DFT results

Ta3Si2 (space group P4/mbm, #127) by r²SCAN+rVV10 => shear modulus 133 GPa, tensile modulus 334 GPa
ordered Hf0.75Zr0.25O2 (space group I-42m, #121) by r²SCAN => shear modulus 63 GPa, tensile modulus 171 GPa